A Zn atom (neighbours O at 1.96, 2.00 and 2.01 Å; H at 1.70 Å; nearest metal Zn at 2.87 Å; 1.7 Å from the defect) at an O vacancy holding one H (charge +1; as H on metal; the missing O was bonded to 1 In and 4 Zn; nearest metals Zn at 1.8 Å, Zn at 2.2 Å, In at 2.2 Å, Zn at 2.6 Å and Zn at 2.7 Å) in amorphous indium-zinc oxide (1:5 In:Zn) was studied in r2SCAN ΔSCF (remark: not checked against measurements; a learned potential made the glass; without the cell's charged background, about 0.2 eV higher per unit of positive charge), where its zinc 2p core-level binding energy minus its mean value in the film without defects equals 0.28 eV.
Within HSE06 ΔSCF on r2SCAN geometries, a Zn atom (with a share of the trapped electrons; neighbours O at 1.92, 1.95 and 1.99 Å; nearest metal In at 2.68 Å; 1.59 Å from the defect) at an O vacancy (charge 0; the missing O was bonded to 1 In and 3 Zn; nearest metals Zn at 1.6 Å, In at 1.6 Å, Zn at 2.3 Å, Zn at 3.0 Å and Zn at 3.1 Å) in a-InGaZnO₄ (low density, 4.75 g/cc) (remark: not checked against measurements; a learned potential made the glass; includes a lasting rearrangement of the glass) is found to have a zinc 2p core-level binding energy minus its mean value in the film without defects of -0.39 eV.
A Zn atom (with a share of the trapped electrons; neighbours O at 1.94 and 2.01 Å; nearest metal Zn at 2.50 Å; 3.21 Å from the defect) at an O vacancy holding one H (charge -1; as H on metal; the missing O was bonded to 1 Ga and 2 Zn; nearest metals Ga at 1.8 Å, Zn at 2.0 Å, Zn at 2.6 Å, Zn at 3.2 Å and Zn at 3.7 Å) in amorphous phase of In-Ga-Zn-O with 1:1:2 cation stoichiometry was studied in LAK ΔSCF on r2SCAN geometries (remark: not checked against measurements; a learned potential made the glass; it may ionize in a larger cell; metals trap two of the electrons, and in HSE06 such forms are almost never as stable as charge +1; includes a lasting rearrangement of the glass; without the cell's charged background, about 0.2 eV higher per unit of positive charge), where its zinc 2p core-level binding energy minus its mean value in the film without defects equals -0.07 eV.
Within r2SCAN ΔSCF, a random atom in amorphous phase of In-Ga-Zn-O with 4:2:3 cation stoichiometry (pristine structure) (remark: not checked against measurements; a learned potential made the glass) is found to have a shift in Zn 2p core-electron binding energy (ΔCEBE) from the Zn average of the film without defects, minimum of 12 sites of -0.36 eV, a XPS binding-energy shift of Zn 2p from the zinc average in the defect-free film (highest value among 12 sites) of 0.82 eV and a site-to-site variation (1σ) in the Zn 2p core-level shift across 12 sites of 0.37 eV.
A Zn atom (neighbours O at 1.95, 2.00, 2.00 and 2.02 Å; nearest metal In at 3.08 Å) in amorphous phase of In-Ga-Zn-O with 2:1:2 cation stoichiometry (defect-free, melt-quenched sample 3) was studied in LAK ΔSCF on r2SCAN geometries (remark: not checked against measurements; a learned potential made the glass), where its zinc 2p core-level binding energy minus its mean value in the film without defects equals 0.20 eV.
A Zn atom (neighbours O at 1.97, 1.99, 2.08 and 2.18 Å; H at 1.78 Å; nearest metal Zn at 2.82 Å; 1.78 Å from the defect) at interstitial H (charge -1; as H on metal; nearest metals Zn at 1.8 Å, In at 1.8 Å, Ga at 2.3 Å, Zn at 2.6 Å and In at 3.5 Å) in amorphous phase of In-Ga-Zn-O with 3:1:2 cation stoichiometry was studied in r2SCAN ΔSCF (remark: not checked against measurements; a learned potential made the glass; usually not the lowest form at this charge; without the cell's charged background, about 0.2 eV higher per unit of positive charge), where its zinc 2p core-level binding energy minus its mean value in the film without defects equals 0.21 eV.
A Zn atom (with a share of the trapped electrons; neighbours O at 1.89, 2.00 and 2.20 Å; nearest metal Ga at 2.35 Å; 4.73 Å from the defect) at interstitial H (charge -1; as a hydroxyl; nearest metals Zn at 2.4 Å, Zn at 2.4 Å, Zn at 2.4 Å, Ga at 2.9 Å and Zn at 2.9 Å) in amorphous gallium-zinc oxide (1:5 Ga:Zn) was studied in LAK ΔSCF on r2SCAN geometries (remark: not checked against measurements; a learned potential made the glass; metals trap two of the electrons, and in HSE06 such forms are almost never as stable as charge +1; without the cell's charged background, about 0.2 eV higher per unit of positive charge), where its zinc 2p core-level binding energy minus its mean value in the film without defects equals -0.51 eV.
Within LAK ΔSCF on r2SCAN geometries, a Zn atom (neighbours O at 1.94, 1.96, 1.98 and 2.02 Å; nearest metal Zn at 2.92 Å) in amorphous In-Zn oxide (In:Zn = 1:3) (defect-free, quenched sample 2) (remark: not checked against measurements; a learned potential made the glass) is found to have a zinc 2p core-level binding energy minus its mean value in the film without defects of 0.13 eV.
A Zn atom (neighbours O at 1.91, 1.99 and 2.06 Å; H at 1.69 Å; nearest metal Zn at 2.89 Å; 1.69 Å from the defect) at an O vacancy holding one H (charge +1; as H on metal; the missing O was bonded to 1 In and 3 Zn; nearest metals Zn at 1.7 Å, Zn at 1.9 Å, In at 2.2 Å, Zn at 2.5 Å and Ga at 3.6 Å) in amorphous In-Ga-Zn oxide (In:Ga:Zn = 1:1:4) was studied in HSE06 ΔSCF on r2SCAN geometries (remark: not checked against measurements; a learned potential made the glass; without the cell's charged background, about 0.2 eV higher per unit of positive charge), where its zinc 2p core-level binding energy minus its mean value in the film without defects equals 0.63 eV.
Within LAK ΔSCF on r2SCAN geometries, a Zn atom (neighbours O at 1.93, 1.95, 1.97 and 2.05 Å; nearest metal Ga at 2.99 Å) in amorphous phase of In-Ga-Zn-O with 1:2:1 cation stoichiometry (defect-free, melt-quenched sample 3) (remark: not checked against measurements; a learned potential made the glass) is found to have a zinc 2p core-level binding energy minus its mean value in the film without defects of 0.00 eV.
A Zn atom (neighbours O at 1.94, 1.97, 2.03 and 2.15 Å; nearest metal Zn at 2.72 Å; 3.2 Å from the defect) at an O vacancy (charge +2; the missing O was bonded to 4 Zn; nearest metals Zn at 2.2 Å, Zn at 2.6 Å, Zn at 3.0 Å, Ga at 3.1 Å and Zn at 3.2 Å) in amorphous gallium-zinc oxide (1:2 Ga:Zn) was studied in r2SCAN ΔSCF (remark: not checked against measurements; a learned potential made the glass; without the cell's charged background, about 0.2 eV higher per unit of positive charge), where its zinc 2p core-level binding energy minus its mean value in the film without defects equals 0.17 eV.
The metal atom (of those within 4 Å) whose 1s level changes most at interstitial H (charge +1) in amorphous phase of In-Ga-Zn-O with 1:3:6 cation stoichiometry was studied in HSE06 ΔSCF on r2SCAN geometries (remark: not checked against measurements; a learned potential made the glass; without the cell's charged background, about 0.2 eV higher per unit of positive charge; some sites aren't minima in HSE06; some sites include a lasting rearrangement of the glass), where its average Zn 2p chemical shift at 10 zinc sites from the mean zinc binding energy in the defect-free film equals 0.36 eV, its lower end of the range of Zn 2p binding-energy shifts ΔE_b at 10 Zn sites (zero at the Zn mean of the film without defects) equals -0.28 eV, its highest Zn 2p core-level shift among 10 Zn sites, relative to the mean Zn 2p binding energy of the defect-free film equals 1.22 eV, its Zn 2p BE shift vs. the defect-free film's Zn mean (average of the 3 sites with 3 O as bonded neighbors) equals 0.74 eV and its Zn 2p BE shift vs. the defect-free film's Zn mean (average of the 5 sites with 4 O as bonded neighbors) equals 0.39 eV.
Within LAK ΔSCF on r2SCAN geometries, a Zn atom (neighbours O at 1.95, 2.07, 2.28 and 2.48 Å; H at 1.59 Å; nearest metal Zn at 3.13 Å; 1.59 Å from the defect) at interstitial H (charge -1; as H on metal; nearest metals Zn at 1.6 Å, Ga at 2.6 Å, Zn at 2.6 Å, Zn at 3.0 Å and Ga at 3.1 Å) in amorphous gallium-zinc oxide (1:1 Ga:Zn) (remark: not checked against measurements; a learned potential made the glass; usually not the lowest form at this charge; without the cell's charged background, about 0.2 eV higher per unit of positive charge) is found to have a zinc 2p core-level binding energy minus its mean value in the film without defects of -0.27 eV.
A Zn atom (neighbours O at 1.87, 1.94, 1.96 and 2.37 Å; nearest metal Zn at 2.79 Å; 2.82 Å from the defect) at interstitial H (charge +1; as a hydroxyl; nearest metals Zn at 2.4 Å, Zn at 2.4 Å, In at 2.6 Å, Zn at 2.8 Å and Zn at 2.9 Å) in amorphous phase of In-Ga-Zn-O with 3:1:1 cation stoichiometry was studied in r2SCAN ΔSCF (remark: not checked against measurements; a learned potential made the glass; without the cell's charged background, about 0.2 eV higher per unit of positive charge), where its zinc 2p core-level binding energy minus its mean value in the film without defects equals 0.37 eV.
Within LAK ΔSCF on r2SCAN geometries, a Zn atom (neighbours O at 1.90, 1.90 and 1.96 Å; nearest metal Zn at 2.74 Å; 2.41 Å from the defect) at an O vacancy (charge +2; the missing O was bonded to 1 In, 1 Ga and 1 Zn; nearest metals Zn at 2.4 Å, In at 2.9 Å, Ga at 3.2 Å, Ga at 3.3 Å and Ga at 3.4 Å) in amorphous phase of In-Ga-Zn-O with 1:3:2 cation stoichiometry (remark: not checked against measurements; a learned potential made the glass; without the cell's charged background, about 0.2 eV higher per unit of positive charge) is found to have a zinc 2p core-level binding energy minus its mean value in the film without defects of 0.85 eV.
A Zn atom (neighbours O at 1.89, 1.95 and 2.05 Å; H at 1.67 Å; nearest metal In at 2.91 Å; 1.67 Å from the defect) at interstitial H (charge -1; as H on metal; nearest metals Zn at 1.7 Å, Zn at 1.8 Å, In at 2.6 Å, In at 2.9 Å and Ga at 3.0 Å) in amorphous In-Ga-Zn oxide (In:Ga:Zn = 5:1:6) was studied in r2SCAN ΔSCF (remark: not checked against measurements; a learned potential made the glass; usually not the lowest form at this charge; without the cell's charged background, about 0.2 eV higher per unit of positive charge), where its zinc 2p core-level binding energy minus its mean value in the film without defects equals 0.09 eV.
A complex of Zn incorporated on the Ga sublattice and H in an interstitial position in beta-gallia (charge 0, on the Ga site with 4 O at 1.84 to 1.87 Å, atom: Zn with 4 O at 1.87 to 2.05 Å, part of the defect) was studied in r2SCAN ΔSCF (remark: such values missed their lab check, which had only other elements), where its Zn 2p core-level shift with respect to Zn_Ga in the -1 charge state equals 0.80 eV, its initial-state component of the Zn 2p XPS chemical shift, referenced to zinc substituting for gallium in the -1 charge state equals 1.11 eV and its core-hole screening contribution to the Zn 2p binding-energy shift with respect to substitutional Zn_Ga with charge -1 equals -0.31 eV.
A Zn atom (neighbours O at 1.92, 1.99 and 2.00 Å; nearest metal Zn at 2.80 Å; 3.41 Å from the defect) at an O vacancy (charge +2; the missing O was bonded to 2 In, 1 Ga and 1 Zn; nearest metals In at 2.2 Å, Ga at 2.3 Å, In at 2.3 Å, Zn at 2.9 Å and Zn at 3.4 Å) in amorphous In-Ga-Zn oxide (In:Ga:Zn = 2:1:3) was studied in LAK ΔSCF on r2SCAN geometries (remark: not checked against measurements; a learned potential made the glass; includes a lasting rearrangement of the glass; without the cell's charged background, about 0.2 eV higher per unit of positive charge), where its zinc 2p core-level binding energy minus its mean value in the film without defects equals 0.77 eV.
Within HSE06 ΔSCF, a Zn atom (bonded to 1 H at 1.68 Å and 3 O at 1.92 to 2.06 Å; bonded to the added H; 0.3 Å into the amorphous InGa3Zn2O8 from the interface) at an O vacancy with added 2 H (charge +2; 0.9 Å into the amorphous InGa3Zn2O8 from the interface) in a stack of amorphous Al2O3 on amorphous InGa3Zn2O8 (remark: atoms' shifts narrowly missed their lab check; one small model of the interface; includes a wider rearrangement of the stack) is found to have a core-level shift (CLS) of Zn 2p from its mean binding energy inside the pristine (defect-free) amorphous InGa₃Zn₂O₈ of 1.43 eV.
A Zn atom (neighbours O at 1.98, 2.00 and 2.01 Å; H at 1.64 Å; nearest metal Zn at 2.96 Å; 1.64 Å from the defect) at interstitial H (charge -1; as H on metal; nearest metals Zn at 1.6 Å, In at 2.0 Å, In at 2.4 Å, Zn at 2.8 Å and Ga at 3.7 Å) in amorphous In-Ga-Zn oxide (In:Ga:Zn = 2:1:1) was studied in LAK ΔSCF on r2SCAN geometries (remark: not checked against measurements; a learned potential made the glass; usually not the lowest form at this charge; includes a lasting rearrangement of the glass; without the cell's charged background, about 0.2 eV higher per unit of positive charge), where its zinc 2p core-level binding energy minus its mean value in the film without defects equals 0.04 eV.